Computed values

crystal	symmetry	case	theory	remark	substitution energy [eV]
orthorhombic CdZnGeO4	Imma	antimony-on-zinc substitution (Sb_Zn), site fraction 1/4	OFR2	doubtful: it includes the strain energy of another functional's geometry	2.6
Ga3AlNP3	Pmm2	Si substituting for Ga (site 3 of 3), 1 in 12	optB88-vdW	doubtful: it includes the strain energy of another functional's geometry	0.9
γ-GaSe	R3m	Ru substituting for Se (site 2 of 2), 1 in 14	r2SCAN	doubtful: it includes the strain energy of another functional's geometry	4.6
tetragonal CaZn3Al intermetallic	I4mm	indium-on-zinc substitution (In_Zn) (4-fold site), site fraction 1/15	AM05	doubtful: it includes the strain energy of another functional's geometry	-0.2
Sr2PdAg	P4/mmm	Mg substituting for Sr, 1 in 16	MACE-MPA-0 (machine-learned potential)	-	0.4
monoclinic ScRh6Ga5 intermetallic	C2/m	zinc-on-gallium substitution (Zn_Ga) (site 3 of 3), site fraction 1/15	PET-OMat-S (machine-learned potential)	-	0.0
cubic Bi2Pd intermetallic	Pa-3	lead-on-bismuth substitution (Pb_Bi), site fraction 1/16	SCAN	doubtful: it includes the strain energy of another functional's geometry	0.1
ZnPbTi4N2	P-6m2	In substituting for Ti (site 2 of 2), 1 in 16	LDA	doubtful: it includes the strain energy of another functional's geometry	4.6
hexagonal InGaO3	P63/mmc	nickel-on-gallium substitution (Ni_Ga), site fraction 1/8	PBEsol	-	3.8
tetragonal NbMo3 intermetallic	P4/mmm	titanium-on-niobium substitution (Ti_Nb), site fraction 1/8	HSE06	-	0.0
trigonal SrPt2Si (strontium platinum silicide)	P3212	calcium-on-strontium substitution (Ca_Sr), site fraction 1/9	r²SCAN+SOC	doubtful: it includes the strain energy of another functional's geometry	0.0
tetragonal ZrCuGe (zirconium copper germanide)	I4/mmm	indium-on-germanium substitution (In_Ge), site fraction 1/10	LDA	doubtful: it includes the strain energy of another functional's geometry	1.6